| formula | space group | system | theory | calculated E_g [eV] |
|---|---|---|---|---|
| CaGeO3 wollastonite | P-1 | +0.8% biaxial strain in the (001) plane | DFT-HSE06 | 5.32 |
| Ir2PtGa3 | P4/mmm | - | DFT-PBEsol | 0.00 |